RPBE-D3//r2SCAN+rVV10 run on PH3 on OH/H-terminated Ge(100)-(2×1), one of each per dimer, with the OH groups all on one side of the dimer row, undissociated, 0.78 molecules/nm² (remark: not checked against measurements) finished: binding energy to the surface (negative if bound) = -0.31 eV
r2SCAN+rVV10//rev-vdW-DF2 run on F(ads) on Mo(110) predosed with C to 10.7 atoms per nm², in-plane cell area 1.12 nm² (remark: the same calculation in rev-vdW-DF2 missed its lab check on clean surfaces; the surface itself rearranges; the layer rearranges into a lower form than its reference; may include a further rebuilding of the surface) finished: ΔE_ads (negative for stable adsorption) = -5.61 eV, adsorption energy relative to that on the clean surface (positive = destabilized) = -0.47 eV